[DFT-r2SCAN] scandium indium aluminum nitride (ScIn3AlN5) (R3m) (remark: without LO-TO splitting): highest phonon wavenumber at q = 0 (without LO–TO splitting) = 746 cm⁻¹
[DFT-PBEsol] HgZn4SSe4 (R3m), +1% biaxial strain parallel to (10-10) (remark: without LO-TO splitting): highest phonon wavenumber at q = 0 (without LO–TO splitting) = 308 cm⁻¹
[MACE-MPA-0 (machine-learned potential)] intermetallic HfTaAg (P4/nmm) (remark: without LO-TO splitting): highest phonon wavenumber at q = 0 (without LO–TO splitting) = 130 cm⁻¹
[DFT-r2SCAN] Mg2Sc2MoWO8 (C2/m), ε_[010] = +1.5%, uniaxial (remark: not the ground state; without LO-TO splitting): highest phonon wavenumber at q = 0 (without LO–TO splitting) = 655 cm⁻¹
[SevenNet-l3i5 (machine-learned potential)] HfMoGe (Pnma) (remark: without LO-TO splitting): highest phonon wavenumber at q = 0 (without LO–TO splitting) = 272 cm⁻¹
[DFT-PBEsol] scandium aluminum nitride (Sc2AlN3) (C2/m), at the lattice parameters of Sc2GaN3 (remark: without LO-TO splitting): highest phonon wavenumber at q = 0 (without LO–TO splitting) = 706 cm⁻¹
[DFT-HSE06] zinc yttrium scandium carbide (ZnY2ScC) (P4/mmm) (remark: without LO-TO splitting): highest phonon wavenumber at q = 0 (without LO–TO splitting) = 472 cm⁻¹
[DFT-PBEsol] Ga5NAs4 (I-4m2) (remark: without LO-TO splitting): highest phonon wavenumber at q = 0 (without LO–TO splitting) = 413 cm⁻¹
[DFT-HSE06] Zr2AgGa (P4/mmm) (remark: without LO-TO splitting): highest phonon wavenumber at q = 0 (without LO–TO splitting) = 214 cm⁻¹
[PET-OMat-S (machine-learned potential)] MgSc2Co2 (Immm), at 1.5 GPa (remark: without LO-TO splitting): highest phonon wavenumber at q = 0 (without LO–TO splitting) = 333 cm⁻¹
[DFT-PBEsol] AsTeF (P63mc) (remark: without LO-TO splitting): highest phonon wavenumber at q = 0 (without LO–TO splitting) = 295 cm⁻¹
[PBEsol+D3(BJ)-ATM] K4TeSe (P4/mmm), at the lattice parameters of Rb4TeSe (remark: without LO-TO splitting): highest phonon wavenumber at q = 0 (without LO–TO splitting) = 137 cm⁻¹